First-principles data

| Compound | Symmetry | Case | Functional | Remark | Result |
|---|---|---|---|---|---|
| hydroxylated monoclinic HfO2(-111), with 2.3 terminal OH and 2.3 bridging OH per nm² | - | band of the Hf-O stretch of OH bonded to two Hf (mixed with the bend of OH bonded to two Hf; the higher in wavenumber of 2 such; one mode per cell) at the reacting site before the step O-HfCl3* + H2O → O-HfCl2(OH)* + HCl (earlier: HfCl4 binds at O-H and loses Cl as HCl), 1.3 nm² cell | DFT-PBEsol | such values missed their lab check in r2SCAN+rVV10; less sure, as it couples to atoms that were held | vibrational frequency in the harmonic approximation 597 cm-1 |
| SiO₂(101) surface (α-cristobalite) bearing 4.9 OH/nm² as single silanols | - | reaction O-Fe(acac)2* + H2O → O-Fe(OH)(acac)* + Hacac (co-reactant's ligand exchange; following O-H* + Fe(acac)3 → O-Fe(acac)2* + Hacac; the grafted Fe is bonded to one O of the surface), 1.63 nm² cell | ωB97M-V//r2SCAN+rVV10 | r2SCAN+rVV10 missed its lab check on barriers; a higher saddle may lie on the way; a lower path may exist | activation barrier from the adsorbed state 1.07 eV; E_TS relative to separated reactants 0.30 eV; barrier for the back reaction of the adsorbed products 0.16 eV; maximum uphill energy along the full pathway through desorption, from any state to any later one 1.65 eV |
| clean C54-TiSi₂(001) | - | C atom (in C3H9Si; bonded to 3 H and Si, and to Ti of the surface) of reacted SiMe3F (split into C3H9Si (on Si and Ti) and F (on Ti)), coverage 0.64 per nm² | r2SCAN ΔSCF on r2SCAN+rVV10 geometries | its lab check passed, but had no case like this; the thin slab distorts; the surface is metastable, as it has a lower form; other products may be lower | E_B(C 1s) (E_F = 0, calibrated to one experimental line) 284.59 eV |
| H interstitial in amorphous In-Sn-Zn-O (In:Sn:Zn = 3:1:2) | - | 145-atom sample no. 6 | HSE06 + transition-state theory with r2SCAN prefactors | a learned potential made the glass; the activation energy is too high, to judge by measurements on In-Ga-Zn oxides | lg(D / cm² s⁻¹) at 100 °C for q = +1 -16.3; lg(D / cm² s⁻¹) at 200 °C for q = +1 -13.1; lg(D / cm² s⁻¹) at 300 °C for q = +1 -11.1; lg(D / cm² s⁻¹) at 400 °C for q = +1 -9.6 |
| dissociation of adsorbed O₂ into 2 O adatoms on Ir(111) at a Cp coverage of 1.9 nm⁻² | - | 1.61 nm² cell | rev-vdW-DF2 | not checked against measurements; an adsorbed state may be short-lived; the layer has a lower arrangement that the search missed | energy of reaction with all species adsorbed separately -2.28 eV |
| intermediate of the gas-phase reaction Hf(CH3)2Cp2 + Si(OH)3(Si(OH)3) → Hf(Si(OH)3)(CH3)Cp2 + Si(OH)3(CH3) | - | singlet, whose only reacting bonds are the old Si-Si and the new Si-C; second reactant: a molecular model of an oxygen vacancy, which is an Si-Si bond; surface modeled: silica | ωB97X-D3(BJ) | - | Hf–C separation for the bond that undergoes scission in the reaction 4.36 angstrom; MBO of the Hf–C bond that breaks in the reaction 0.00; scissile Si–Si bond distance 2.32 angstrom; Mayer bond order of the Si-Si bond cleaved in the reaction 0.91; hafnium–silicon distance for the bond that the reaction forms 4.64 angstrom; Mayer bond order of the new Hf–Si bond made by the reaction 0.00 |
| Si-H bond scission in Si(OSiH₃)(SiH₃)₂-H by water, helped by H₃PO₄, in aqueous solution (cluster model of native silicon oxide) | - | 3 further explicit waters, etchant at 1 mol/L, associative path | PBE0-D3(BJ)/SMD//B3LYP-D4 | this method missed its lab check | Δ‡G at 25 °C (greatest increase from the reactants or any preceding local minimum) 92.4 kJ/mol; log10 k (Eyring, per bond, k in s⁻¹, 25 °C, 1 M etchant) -3.4 |
| Zn(C₂H₅)₂ adsorbed on Rh(111) precovered with 1.3 hfac per nm² | - | 1.57 nm² cell, hfac: hexafluoroacetylacetonate | rev-vdW-DF2 | this method missed its lab check on clean surfaces; an adsorbed state may be short-lived; it may split as it lands | adsorption energy E_ads (negative = bound) -1.14 eV |
| MoOCl₄ adsorbate on Si-terminated Mo₃Si(110) bearing 17.7 Mo atoms nm⁻² | - | 1.35 nm² cell | r2SCAN+rVV10//rev-vdW-DF2 | the same calculation in rev-vdW-DF2 missed its lab check on clean surfaces; an adsorbed state may be short-lived; it may split as it lands | adsorption energy E_ads (negative = bound) -8.69 eV; E_ads − E_ads(clean surface), positive if weaker -5.02 eV |
| clean Ge(001)-2×1 | - | reaction NH3(g) → NH2* + H* (dissociative adsorption; NH2 goes to the Ge atom and H to the Sn atom) at neighbouring atoms of two dimers in one row (bare Ge and bare Sn), 2.56 nm² cell | r2SCAN+rVV10 | - | d(N–Ge) at the TS (bond formed) 1.93 angstrom; d(H–Sn) at the TS (bond formed) 1.85 angstrom; transition-state interatomic distance of the N–H bond broken in the reaction 1.76 angstrom; lower bound on ν_imag at the transition state 799 cm-1 |
| Mo | Im-3m | F-S pair, with F off-centre on a vacant Mo site and S on the Mo site,, 108-site supercell, 5.00 Å apart, on lattice sites 4.46 Å apart, sharing no host neighbours, F beside 5 Mo | DFT-r2SCAN | - | relaxation volume difference ΔΩ_rel (pair minus sum of isolated defects) 0.2 Å3; maximum displacement d_max of the host atoms 0.08 angstrom; q_Bader(F) -0.79 e; shortest fluorine-molybdenum distance 2.18 angstrom; offset Δr(F) from the lattice site 1.05 angstrom; q_Bader(S) -1.03 e |
| nitrogen substituting for oxygen together with added hydrogen near the amorphous Al₂O₃/amorphous InGaZnO₄ interface | - | 6.6 Å into the amorphous InGaZnO4 from interface 2 | DFT-r2SCAN | one site in one model; the passivant doesn't stay bonded at the defect; its depth differs with its charge; this method missed its lab check | O–H bond length in charge state +6 0.976 angstrom; harmonic wavenumber of the O-H stretching vibration for charge state +6 3555 cm-1; O-H stretching-mode wavenumber including anharmonicity, charge state +6 3341 cm-1; harmonic O–²H stretching frequency, charge state +6 2588 cm-1; anharmonic O-D stretch wavenumber at charge state +6 2475 cm-1 |
| rutile GeO₂ | - | substitutional gallium impurity at the germanium site (Ga_Ge) | DD-RSH-CAM | a charge may not be stable; the host's gap may be too wide; this method missed its lab check | trap level E_t − E_v (+1/0) 1.23 eV; trap depth E_c − E_t (+1/0) 3.97 eV |
| INT2 for aqueous NH₃-assisted Si–N hydrolysis of the Si3N4 model cluster Si(NH₂)F₂-NHSiH₃ | - | 3 further explicit waters, etchant at 1 mol/L, associative path; at this point: adduct | B3LYP-D4/C-PCM | - | Si-N bond distance (bond to the leaving group) 1.724 angstrom; silicon–oxygen distance in the new bond 1.654 angstrom; angle between the newly bound group and the leaving group at the reaction center 124 ° |
| substitutional Ga on the As site near the interface of In₀.₅Ga₀.₅As grown pseudomorphically on InP(001) | - | 6.7 Å into the In0.5Ga0.5As from interface 1, at a site bonded to 2 Ga + 2 In | DFT-HSE06 | one site in one model; one charge is only metastable; this method missed its lab check | vertical charge transition level above the In₀.₅Ga₀.₅As VBM (charge -1 → -2) 0.99 eV; lattice relaxation energy following the vertical -1 → -2 transition 0.23 eV; vertical charge transition level above the In₀.₅Ga₀.₅As VBM (charge -2 → -1) 0.54 eV; lattice relaxation energy following the vertical -2 → -1 transition 0.22 eV; ΔQ = (Σ m_i ΔR_i²)^½ between charge states -1 and -2 4.1 amu^½ Å |
| aqueous-phase Si–O bond cleavage by H2O in a Si(CH₃)(OH)₂-OSiH₃ cluster model of low-k organosilicate glass | - | no further explicit waters, etchant at 1 mol/L, associative path | r2SCAN-D4/SMD//B3LYP-D4 | this method missed its lab check | Δ‡G at 25 °C (greatest increase from the reactants or any preceding local minimum) 144.3 kJ/mol; log10 k (Eyring, per bond, k in s⁻¹, 25 °C, pure water) -12.5 |
| Si₃N₄/Al₀.₂₅Ga₀.₇₅N system (polar Al₀.₂₅Ga₀.₇₅N orientations) | - | Ga atom (bonded to 3 N at 1.85 to 1.88 Å; 2.4 Å from the defect's centre; 4.1 Å into the Al0.25Ga0.75N from the interface at the N face (000-1) of Al0.25Ga0.75N) at an N vacancy (charge +3; 3.3 Å into the Al0.25Ga0.75N from the interface at the N face (000-1) of Al0.25Ga0.75N) in a stack | HSE06 ΔSCF | atoms' shifts narrowly missed their lab check; one small model of the interface; not converged with the cell's size | Ga 2p BE shift vs. the same atom without the defect 1.81 eV |
| monoclinic ZrO₂ | - | germanium–fluorine defect pair (Ge_Zr–F_O), charge 0, spin 1/2, on the O site with 3 Zr at a mean 2.09 Å, about C1 symmetry, nucleus: O with 3 Zr at 2.12 to 2.24 Å and 1 Ge at 2.23 Å, 2.23 Å from the atom with the most spin | r2SCAN on HSE06 geometries | this charge is never the stable one; in a test radical the isotropic part was over 25% off the all-electron value | isotropic hyperfine interaction with the oxygen-17 nucleus -87.5 MHz; anisotropic ¹⁷O hyperfine coupling constant b (A∥ = a + 2b) -15.3 MHz |
| Ti substituting for Co at the coincidence interface of Si-terminated CoSi2(111) with Ru(0001) | - | substituting for Co 1.4 Å from the interface plane, one solute atom per 0.86 nm², matched at 7:13 surface cells, rotated by 5.2°, Ru strained by 2% and 2% | DFT-r2SCAN | not checked against measurements; an idealized interface, with no sites tried inside the Ru | segregation energy from its most stable form, off the lattice sites beside an empty Co site, in bulk CoSi2 (negative if bound) -0.38 eV |
| H elimination from adsorbed cyclo[CH₂CH₂CH₂CH₂CH₂] to cyclo[CH₂CH₂CH₂CH₂CH]* and H* on the tetragonal MoSi₂(110) surface terminated by both Mo and Si | - | - | harmonic transition-state theory on optB88-vdW//rev-vdW-DF2 | the same calculation in rev-vdW-DF2 missed its lab check on barriers | log10 k_f(200 °C) in s⁻¹ 2.2; log10 k_f(300 °C) in s⁻¹ 4.0; log10 k_f(400 °C) in s⁻¹ 5.2; log10 of the site-normalized backward rate constant in s⁻¹ at unit coverages, 300 °C 6.5; log10 of the reactive sticking coefficient at 300 °C -6.2 |
| a 5-atom Co cluster on bare Si(100), with buckled dimers (p(2×2)) | - | lowest form found, unreacted with the surface | rev-vdW-DF2 | the same calculation in r2SCAN+rVV10 missed its lab check; an atom lies within the surface; rests on an intact structure that is metastable against reacting with the surface | formation energy per atom relative to the bulk metal 0.46 eV |
| reaction Co(acac)3* → Co(CH3C(O)CHC(CH2)O)(acac)2* + H* on Co/Si-terminated CoSi(100) precovered with 10.2 H per nm² | - | 1.56 nm² cell, acac: acetylacetonate | rev-vdW-DF2 | this method missed its lab check on clean surfaces' barriers | activation energy from the adsorbed reactant 1.08 eV; transition-state level on the energy profile, with the gas-phase reactant as zero 0.38 eV |
| amorphous InGaZnO_x (In/Ga/Zn molar ratio 3/1/1) | - | In atom (bonded to 5 O; 3.17 Å from the defect) at an O vacancy holding one H (charge -1; as H on metal; the missing O was bonded to 3 In and 1 Ga; nearest metals Ga at 1.6 Å, In at 1.8 Å, In at 2.3 Å, In at 2.7 Å and In at 3.4 Å) | DFT-r2SCAN | not checked against measurements; a learned potential made the glass; metals trap two of the electrons, and in HSE06 such forms are almost never as stable as charge +1; without the cell's charged background, about 0.2 eV higher per unit of positive charge; with the core hole its sign may differ | initial-state In 1s core-level shift (CLS) from the mean In binding energy in the defect-free film 0.04 eV; initial-state contribution to the In 1s binding energy shift, referenced to the same atom with no defect present 0.04 eV |
| ZnTe (F-43m) with I on 6.25% of the Te sites (1.1×10²¹ cm⁻³) | - | periodic array of neutral dopants, at the undoped r2SCAN+rVV10 lattice, no spin-orbit coupling | LAK on r2SCAN geometries | not checked against measurements | ratio of doped to pristine band group velocity at the Fermi level, with supercell folding corrected for 0.97; Fermi-surface spectral weight of the unfolded band 95 %; I-projected weight of the band at E_F 3.8 %; contribution of the replaced host atom to the band at the Fermi surface before doping 2.8 % |
| Re | P6₃/mmc | F_i at the I2 fault lying in the (0001) plane | PBEsol on r2SCAN geometries | not checked against measurements | ΔE_seg, most favourable site in the fault, negative values favouring segregation -0.803 eV |
| C₂H₄* dissociation to 2 CH₂* on the Al termination of Ni₂Al₃(10-11) | - | - | rev-vdW-DF2 | this method missed its lab check | activation energy from the adsorbed reactant 1.71 eV; transition-state level on the energy profile, with the gas-phase reactant as zero 0.05 eV |
| the gas-phase dissociation BCl2(hmds)⁺ → BCl(hmds) + Cl⁺ | - | hmds: bis(trimethylsilyl)amido | ωB97M-V//ωB97X-D3(BJ) | not checked against measurements | dissociation energy (T = 0 K) 9.51 eV |
| non-crystalline In-Ga oxide of metal composition In:Ga = 2:1 | - | O atom (bonded to 3 In; 3.51 Å from the defect) at an O vacancy with one H 4.4 Å away (charge +1; as H on metal; the missing O was bonded to 1 In and 2 Ga; the metals nearest to the vacant site are Ga at 2.1 Å, Ga at 2.5 Å, In at 2.7 Å, In at 3.1 Å and Ga at 3.2 Å) | HSE06 on r2SCAN geometries | such values missed their lab check; a learned potential made the glass | electric quadrupole coupling constant C_Q of the O-17 nucleus 6.37 MHz |
| intermetallic ScAl | Pm-3m | bound B–vacancy pair, with the vacancy on the Sc site,, B next to 4 Al and 3 Sc | RPBE on rescaled r2SCAN geometries | not checked against measurements; a site further from the vacancy may bind it more | E_b of interstitial B to the vacancy (no ZPE, E_b > 0 for attraction) -0.45 eV; B–vacancy binding energy (relative to interstitial B, positive for attraction, with r2SCAN ZPE correction) -0.40 eV |
| Pt diffusion along the coincidence interface of Rh(111) with Al-terminated α-Al₂O₃(0001) | - | matched at 3:1 surface cells, rotated by 30°, Al2O3 strained by -2.2% and -2.2% | RPBE | the same calculation in r2SCAN missed its lab check; an idealized interface; the cell's two interfaces act on each other across the thin layer | migration energy of the Pt–vacancy pair on Rh sites along [-101] 1.48 eV; migration energy of the Pt–vacancy pair on Rh sites along [1-21] 1.48 eV |
| monoclinic HfO2(001) on amorphous SiO2 | - | Si atom (bonded to 1 H at 1.46 Å and 3 O at 1.60 to 1.62 Å; bonded to the added H; 2.7 Å into the amorphous SiO2 from the interface) at interstitial H (charge -1; 4.1 Å into the amorphous SiO2 from the interface) in a stack | DFT-HSE06 | one small model of the interface | ground-state intrinsic atomic orbital (IAO) charge on the silicon atom 1.59 e |
| amorphous InGaZnO₄ generated with a cooling rate of 3 K/ps | - | Ga atom (bonded to 5 O; 3.07 Å from the defect) at an O vacancy (charge +2; the missing O was bonded to 1 Ga and 2 Zn; nearest metals Zn at 2.1 Å, Ga at 2.1 Å, Zn at 2.9 Å, In at 2.9 Å and Ga at 3.1 Å) | DFT-r2SCAN | not checked against measurements; a learned potential made the glass; includes a lasting rearrangement of the glass; without the cell's charged background, about 0.2 eV higher per unit of positive charge; with the core hole its sign may differ | initial-state Ga 1s core-level shift (CLS) from the mean Ga binding energy in the defect-free film -0.10 eV; initial-state contribution to the Ga 1s binding energy shift, referenced to the same atom with no defect present -0.02 eV |